[HSE] MnScSi, thin (100)-oriented layer, thickness ≈ 8 Å, indices referred to the ordered cell, Cr substituted for the outermost Mn: net magnetic moment = 1.04 μB/atom
[vdW-DF2] Pd2Fe5V in I4/mmm, no. 139 (remark: doubtful): net magnetic moment = 1.29 μB/atom
[HSE] Ni8Pd2CoMn in P-1, no. 2: net magnetic moment = 1.11 μB/atom
[GGA-PBEsol] Al2CoFe4 in R-3m, no. 166, (0001) slab, slab thickness = 11.5 Å: net magnetic moment = 1.15 μB/atom